La2Rh4FeAs3 (space group P-4m2) by rMGGAC → net magnetic moment μ 0.30 μB/atom
CrRh3 (space group Pm-3m), spins tetrahedral by DFT (r2SCAN) (remark: doubtful) → ΔE relative to the FM-initialised state 125.0 meV per Cr atom
Pd-Ir-Pt compound Pd$_6$IrPt (space group No. 123) by PBEsol+DMFT → long-time d-shell moment in the paramagnet (maximum over sites) 0.073 Bohr magnetons, largest instantaneous d-shell magnetic moment 0.781 Bohr magnetons, m*/m$_{band}$ 1.084
LaInO$_3$ (lanthanum indium oxide) (space group No. 221) by DFT (r2SCAN) → strong-absorption onset (α = 10 μm⁻¹) 3.745 eV, R at 589 nm 15.39 %, refractive index at 589 nm 2.292, 589 nm extinction coefficient 0.000, refractive index at 193 nm 1.897, 193 nm extinction coefficient 1.421
Ca$_3$MgGe$_6$ (calcium magnesium germanide) (space group No. 6) by DFT (r2SCAN) → mean first-shell distance at the Ge site 2.534 angstrom
Ag$_5$FBr$_4$ (space group No. 139) by PET-MAD-S 1.6+D3(BJ) (machine-learned potential) → mean atomic volume 23.2 Å³/atom
Pt-Al compound Pt$_7$Al (space group No. 225), at 4 GPa by MS0 (remark: doubtful) → near-Fermi-level density of states (DOS, window half-width ≈ 0.2 eV) 0.973 states/eV per atom
HoTlSe2 (space group R-3m) by DFT-PBEsol → formation energy -1.30 eV atom⁻¹
C$_4$N$_5$Se$_3$ (space group No. 2), +2% biaxial strain in the (001) plane by rVV10 (remark: doubtful: the average over energy may be far from the value at the Fermi level itself, and can even change the other way) → near-Fermi-level density of states (DOS, window half-width ≈ 0.4 eV) 0.197 states/eV per atom
Ca$_3$In$_2$O$_6$ (calcium indium oxide) (space group No. 139) by vdW-DF3-opt1 → calculated E$_g$ (direct) 1.920 eV
Zr-In-Ga-Sn compound Zr$_8$In$_4$GaSn$_3$ (space group No. 139) by DFT (r2SCAN) → mean atomic volume 21.7 Å³/atom
Cd3HgS4 (space group Amm2), -1.5% biaxial strain in the (010) plane by hybrid DFT (HSE06) → strong-absorption onset (α = 10 μm⁻¹) 3.315 eV, R at 589 nm 18.93 %, refractive index at 589 nm 2.528, 589 nm extinction coefficient 0.163, refractive index at 193 nm 2.370, 193 nm extinction coefficient 1.083
Ta-Nb-Fe compound Ta$_3$Nb$_2$Fe (space group No. 65), spins alternating (001) planes by DFT-PBEsol → calculated electronic band gap 0.00 eV
C$_8$H$_{26}$Al$_2$N$_4$ (space group No. 2), +2% biaxial strain in the (001) plane by rVV10 → conduction-band effective mass 1.25 m₀
Y$_4$IrTe$_3$ (yttrium iridium telluride) (space group No. 65), Imma order by OFR2 (remark: doubtful: it includes the strain energy of another functional's geometry) → formation energy -1.33 eV atom⁻¹
Cd$_5$S$_2$Te$_3$ (space group No. 166) by DFT (r2SCAN) → mean atomic volume 24.9 Å³/atom